DFT results

Q: What does r2SCAN give for Sc3CAs(100) (Cmcm) (7.1 Å slab)?
A: The density of states within about 0.2 eV of the Fermi level is 0.737 states/eV per atom.

Q: What does LDA give for YNp3Sb4 (Pm-3m) (remark: doubtful: it includes the strain energy of another functional's geometry)?
A: The energy of mixing from NpSb and YSb in the Fm-3m structure is 1.357 meV/atom.

Task: estimate the HSE06 result for the neutral magnesium vacancy in MgSc2Sn (P4/mmm) (32-atom simulation cell).
Answer: density of states within about 0.4 eV of the Fermi level 0.768 states/eV per atom

Q: What does HSE06 give for neutral scandium on the arsenic site in ordered Sc5Sb1.5As1.5 (P-62m) (32-atom simulation cell)?
A: The density of states within about 0.4 eV of the Fermi level is 0.638 states/eV per atom.

Q: What does BEEF-vdW give for AgMnZrS4 (Imma) (remark: not the ground state; doubtful: it includes the strain energy of another functional's geometry)?
A: The energy of formation is -0.93 eV per atom.

Task: estimate the MS1 result for neutral tin on the palladium site (site 1 of 4) in Pd9AuSn2 (P4/mmm) (24-atom simulation cell).
Answer: density of states within about 0.4 eV of the Fermi level 0.591 states/eV per atom

Task: estimate the MACE-MPA-0 (machine-learned potential) result for Ga substituting for Si in Co3Al3Si (R-3m) (1 in 4).
Answer: substitution energy 0.17 eV

Q: What does rVV10 give for NbFeS5 (P21/m) (remark: without LO-TO splitting)?
A: The top optical phonon is 480 cm⁻¹.

Q: What does MACE-MPA-0 (machine-learned potential) give for cadmium substituting for indium (site 1 of 5) in Cu11In9 (P2/m) (sublattice concentration 1/18)?
A: The substitution energy is -0.14 eV.

Q: What does PBEsol give for arsenic substituting for cobalt in L12 TiCo3 (sublattice concentration 1/24) (remark: doubtful: the cells may be in different spin or electronic states, so their differences needn't come from the stated change)?
A: The mean distance from the doped site to its 12 nearest neighbours is 2.546 Å and the change in volume per atom is -0.748 %.

Task: estimate the SevenNet-0 (machine-learned potential) result for Y6N5F (C2/m).
Answer: energy of formation -1.90 eV per atom

Q: What does SOGGA give for FeCo2 (C2/m)?
A: The net moment is 2.01 μB per atom.

Task: estimate the TASK result for Ba2MgH6(111) (Fm-3m) (9.2 Å slab) (remark: doubtful: the result may have an error that comes from the set-up or the analysis).
Answer: theoretical smallest direct gap 4.452 eV

Task: estimate the MS-B86bl result for Y3Cu4Si2Ge2 (Cm).
Answer: density of states within about 0.4 eV of the Fermi level 0.232 states/eV per atom

Task: estimate the LDA result for AgCuIn2Te4(100) (I-42m) (9.5 Å slab).
Answer: ionization potential 5.02 eV

Q: What does HISS+SOC give for the (100) surface of CdHg2ZnS4 (I-42m) (8.6 Å film)?
A: The electron affinity is 5.02 eV.

Q: What does HSE12s give for a sheet of Sc2CF2 (P-3m1) (4 layers)?
A: The electron affinity is 3.39 eV.

Q: What does r2SCAN+SOC give for UMoC2 (Pnma)?
A: The density of states within about 0.4 eV of the Fermi level is 0.940 states/eV per atom.

Q: What does PBEsol give for Pd2Co2Ni2SiGe2 (Pm)?
A: The net moment is 0.08 μB per atom.

Task: estimate the r2SCAN result for tetragonal Heusler Rh2CoSb(100) (3.9 Å slab).
Answer: net moment 0.84 μB per atom

Task: estimate the BEEF-vdW result for Ba substituting for La in LaNi2In (P63/mmc) (1 in 8).
Answer: density of states within about 0.4 eV of the Fermi level 0.750 states/eV per atom

Task: estimate the mBEEF result for neutral indium on the bismuth site in In2SbBi (I-42d) (32-atom host supercell, chemical potentials taken from the elemental phases) (remark: doubtful: it includes the strain energy of another functional's geometry).
Answer: defect formation energy 0.69 eV

Q: What does vdW-DF3-opt1 give for Ti4Ru5Al (P4/mmm) (remark: doubtful: it includes the strain energy of another functional's geometry)?
A: The energy of formation is -0.78 eV per atom.

Task: estimate the r2SCAN result for the (100) surface of BaCaCuO3 (C2/m) (6.2 Å film) (remark: doubtful).
Answer: work function 1.85 eV

Task: estimate the PBEsol+DMFT result for the (010) surface of TiPdSi (Pnma) (7.5 Å film).
Answer: largest lasting moment of a d shell in the paramagnet 0.231 μB, largest instantaneous moment of a d shell 1.659 μB and mass enhancement of the quasiparticles 1.179

Task: estimate the r2SCAN result for ErRuAuSn (I-4m2).
Answer: net moment 0.77 μB per atom

Q: What does r2SCAN give for cadmium substituting for palladium (site 1 of 3) in Mg2Pd8Zn (P4/mmm) (sublattice concentration 1/32)?
A: The substitution energy is -0.57 eV.

Q: What does r2SCAN give for the neutral copper vacancy (next to 2 Cu, 4 In and 6 Ni) in Ni5Cu3In4 (P2/m) (24-atom simulation cell)?
A: The density of states within about 0.4 eV of the Fermi level is 0.510 states/eV per atom.

Task: estimate the r2SCAN result for neutral titanium on the silicon site (site 1 of 2) in Ti2Nb8Ge3Si3 (P1) (32-atom host supercell, chemical potentials taken from the elemental phases).
Answer: defect formation energy 2.49 eV

Task: estimate the HSE06 result for the (101) surface of KMnCl3 (potassium manganese chloride) (P4/mbm) (8.1 Å slab) (remark: not the ground state).
Answer: net moment 1.00 μB per atom

Q: What does PET-MAD-S 1.6 (machine-learned potential) give for the neutral tungsten vacancy (next to 2 Mo and 6 Ta) in Ta5W6Mo (Immm) (24-atom host supercell, chemical potentials taken from the elemental phases)?
A: The defect formation energy is 2.66 eV.

Q: What does r2SCAN give for an atomically thin sheet of CuGeO3 (copper germanate) (C2/m) (1-layer-thick film) (remark: not the ground state)?
A: The largest spin moment on one atom is 0.694 μB.